1. (001)-oriented monoclinic HfO₂ with an aminated surface of 3.8 NH₂ bridges and 3.8 OH bridges per nm², reaction N-H* + Ru(tmm)(CO)3 → N-Ru(CO)3(tmm·H)* (Ru(tmm)(CO)3 = tricarbonyl(trimethylenemethane)ruthenium), in-plane cell area 1.06 nm²: ωB97M-V//r2SCAN+rVV10 (remark: r2SCAN+rVV10 missed its lab check on barriers; a lower, reacted state exists; the slab has a lower form) activation barrier (from the adsorbed state) 1.82 eV